Calculated properties

r2SCAN on HSE06 geometries predicts that the calcium-sulfur pair (Ca_Al–S_N) in aluminum nitride (charge +1, spin 1/2, about Cs symmetry, nucleus: Al with 4 N at 1.85 to 1.97 Å, 1.97 Å from the atom with the most spin) (remark: the isotropic part lacks core polarization) has an isotropic ²⁷Al hyperfine coupling a of -16.9 MHz and an axial ²⁷Al hyperfine coupling b (A∥ = a + 2b) of 0.56 MHz. DD-PBE0 on HSE06 geometries predicts that the gallium-magnesium pair (Ga_Al–Mg_Al) in theta-alumina (charge +1, spin 1, on the Al site with 4 O at a mean 1.77 Å and the Al site with 6 O at a mean 1.93 Å, about C1 symmetry, nucleus: Al with 4 O at 1.73 to 1.83 Å, 3.56 Å from the atom with the most spin) (remark: the isotropic part lacks core polarization) has an isotropic ²⁷Al hyperfine coupling a of -11.7 MHz and an axial ²⁷Al hyperfine coupling b (A∥ = a + 2b) of 0.68 MHz.